First-principles data

r²SCAN run on Ga6P7H3 (R3) finished: density = 3.64 g/cm³, energy above competing phases = 44 meV/atom, cohesive energy = 3.34 eV/atom
r²SCAN run on La2CuO3F2 (Cccm) finished: density = 6.72 g/cm³, cohesive energy = 5.97 eV/atom
PBE run on intermetallic Mn3IrPd2 (P2/m) finished: density = 11.09 g/cm³, energy above competing phases = 35 meV/atom, cohesive energy = 4.68 eV/atom, states at Fermi level = 0.55 per eV per atom
r²SCAN run on ordered Ga0.75Al1.25O3 (R3) finished: density = 4.99 g/cm³, energy above competing phases = 13 meV/atom, cohesive energy = 5.87 eV/atom
r2SCAN+rVV10 run on CdSc2Te4 (cadmium scandium telluride) (Fd-3m) finished: density = 5.35 g/cm³, cohesive energy = 3.99 eV/atom
r²SCAN run on SrZnSbH (P3m1) finished: density = 5.36 g/cm³, energy above competing phases = -86 meV/atom, cohesive energy = 2.79 eV/atom
PBE run on Cu2B2S3 (R-3c) finished: density = 4.46 g/cm³, energy above competing phases = 303 meV/atom, cohesive energy = 4.11 eV/atom
r²SCAN run on KLa2CuSe6 (potassium lanthanum copper selenide) (C2/c) finished: density = 5.02 g/cm³, energy above competing phases = 3 meV/atom, cohesive energy = 4.27 eV/atom
PBE run on CsNbF6 (cesium niobium fluoride) (R3m) finished: density = 1.86 g/cm³, energy above competing phases = 35 meV/atom, cohesive energy = 5.00 eV/atom
r²SCAN run on NaTlW2O8 (sodium thallium tungsten oxide) (I-4) finished: density = 8.04 g/cm³, energy above competing phases = 49 meV/atom, cohesive energy = 5.47 eV/atom
r²SCAN run on CuMn2O6 (P-31m) finished: density = 5.37 g/cm³, energy above competing phases = 114 meV/atom, cohesive energy = 4.44 eV/atom, states at Fermi level = 0.65 per eV per atom
r2SCAN+U run on Na2Ba2V3F12 (sodium barium vanadium fluoride) (P-3) finished: density = 4.17 g/cm³
r²SCAN run on K2RuTaO6 (P4/mmm) finished: density = 6.20 g/cm³, energy above competing phases = 25 meV/atom, cohesive energy = 5.45 eV/atom
r²SCAN run on intermetallic YPtBi (F-43m) finished: density = 10.87 g/cm³, energy above competing phases = -173 meV/atom, cohesive energy = 5.20 eV/atom, states at Fermi level = 0.01 per eV per atom
r²SCAN run on CaCuO(PO4) (C2/c) finished: density = 3.94 g/cm³, energy above competing phases = 75 meV/atom, cohesive energy = 5.13 eV/atom, states at Fermi level = 0.17 per eV per atom
r2SCAN+rVV10 run on Ba2CuO2Cl2 (P2_1/m) finished: density = 4.72 g/cm³, energy above competing phases = 89 meV/atom, cohesive energy = 4.75 eV/atom